Calculated properties

| crystal | space group | system | theory | result |
|---|---|---|---|---|
| MgZnO2 | P3m1 | +4.5% uniaxial strain along [0001] | rigid-ion Morse (force field) | strain energy per atom 6.703 meV/atom; uniaxial tensile stress (negative in compression) 4.588 GPa |
| CsCdBi | P4/nmm | strained +5.4% in shear between [100] and [001] | SevenNet-0 (machine-learned potential) | strain energy per atom 1.485 meV/atom; τ 0.257 GPa |